First-principles data

## an isolated pair of neutral Cr and Co atoms, lowest electronic state found, positive if the Co end is positive
scalar-relativistic r²SCAN results
μ(R = 1.8 Å): -1.10 D
μ(R = 2 Å): -1.25 D

## zircon-type HfO$_4$Si, oxygen divacancy, charge -1, spin 1/2, about C1 symmetry, nucleus: Si with 3 O at 1.69 to 1.70 Å, 3.02 Å from the atom with the most spin
PBEsol on HSE06 geometries results
remark: this charge is never the stable one
Voronoi atomic spin population ρ: 0.092 electrons

## NiAl thermal ALD with alternating Ni(CO)$_4$ and Al(C$_2$H$_5$)$_3$ pulses, Ni(CO)$_4$ first, on NiAl(110) with mixed Al–Ni termination, doses: 10 Pa for 2 s then 100 Pa for 10 s, with 5 s purges
a mean-field microkinetic model on rev-vdW-DF2 (worse than guessing on published processes) results
remark: this model missed its lab check; growth from the precursor alone may be false; the model has no sink for the precursor's carbon, so any that stays limits growth; no growth of NiAl, with solid C favoured; that may be false, as this functional puts deposition too far uphill; the precursor alone deposits more if its residues can form a compound; not yet steady
net Al deposition per ALD cycle at 300 °C: 0.17 atoms/nm²
net Ni deposition per ALD cycle at 300 °C: 0.054 atoms/nm²

## single gas-phase pair of neutral Na and Te atoms, state: lowest found, energy reference: free atoms
scalar-relativistic r²SCAN results
remark: not checked against measurements
energy relative to the separated atoms at R = 1.3 Å: 27.98 eV
energy relative to the separated atoms at R = 1.4 Å: 19.22 eV
energy relative to the separated atoms at R = 1.5 Å: 13.30 eV
energy relative to the separated atoms at R = 1.6 Å: 9.129 eV
energy relative to the separated atoms at R = 1.8 Å: 3.867 eV
energy relative to the separated atoms at R = 2 Å: 0.995 eV

## intermediate in the gas-phase ligand-exchange reaction NbF$_5$ + Al(CH$_3$)$_2$Cl → NbClF$_4$ + Al(CH$_3$)$_2$F, singlet, both breaking and forming bonds present
ωB97X-D3(BJ) results
entropy relative to the separated reactants at 298 K and 1 bar: -176.0 J/(mol K)
Hirshfeld fragment charge (first reactant): -0.02 e

## Ru(tmm)(CO)3 adsorbed on Ru(0001) precovered with 3.1 tmm per nm², 1.59 nm² cell, tmm: trimethylenemethane
optB88-vdW//rev-vdW-DF2 results
remark: the same calculation in rev-vdW-DF2 missed its lab check on clean surfaces; an adsorbed state may be short-lived; it binds differently on the clean surface
adsorption energy difference from the bare surface (positive if weaker): 2.56 eV

## Si(100)-(2×1) slab, one OH plus one H per dimer, every OH on the same row side, after Cl substitution of 1.7 OH per square nanometre, removal of one surface atom as SiCl(g), simulation cell with a 1.18 nm² cross-section parallel to the surface
r²SCAN+rVV10 results
remark: not checked against measurements; an upper bound
lowest removal energy found among the sites, with any ligands supplied by the surface: 6.25 eV

## HfO$_4$Zr (Pc), gallium atom occupying a hafnium lattice site, polar orthorhombic phase, Hf and Zr in alternate (001) planes, charge 0, spin 1/2, about C1 symmetry, nucleus: Zr with 7 O at 2.01 to 2.36 Å, 2.36 Å from the atom with the most spin
r²SCAN on HSE06 geometries results
remark: a lower, rearranged state exists
e²qQ/h (⁹¹Zr): -44.4 MHz
Voronoi atomic spin population ρ: -0.008 electrons

## tBuCOOH adsorbed on Si0.5Ge0.5(100)-(2×1), with one H on each dimer atom, associative (non-dissociative) adsorption at 0.82 nm⁻²
r²SCAN+rVV10 results
remark: not checked against measurements; one random arrangement of the alloy; at best metastable, as a reacted form is lower in r2SCAN+rVV10
E$_{ads}$ (negative for stable adsorption): -0.41 eV

## H2 adsorbed on W(110)
detailed balance with unit sticking on rev-vdW-DF2 results
remark: this method missed its lab check on binding energies
log10 k$_{des}$ (s⁻¹) at 200 °C: 10.3
log10 k$_{des}$ (s⁻¹) at 300 °C: 11.0
log10 k$_{des}$ (s⁻¹) at 400 °C: 11.5

## [CdF$_3$(H$_2$O)$_3$]− in water, S = 0 state in an octahedral environment
ωB97M-V/SMD//B3LYP-D4 with 12 explicit outer waters results
total IAO charge on the outer water molecules: -0.26 e

## substrate-free HfO$_2$ film with a thickness of 3 cation layers, cut parallel to the (101) plane of the polar Pca21 crystal, bulk P ∥ c, clean slab, +/− faces set by P as cut
r²SCAN+rVV10 results
remark: not checked against measurements; the film left that phase as it relaxed, and what it became depends on the search
average bond length d$_{avg}$ of O coordinated to 2 metal atoms at the surface with negative polarization charge: 1.99 angstrom
⟨q$_{Bader}$⟩ of O bound to 2 cations at the P− face: -1.24 e
average bond length d$_{avg}$ of O coordinated to 3 metal atoms at the surface with negative polarization charge: 2.13 angstrom
⟨q$_{Bader}$⟩ of O bound to 3 cations at the P− face: -1.32 e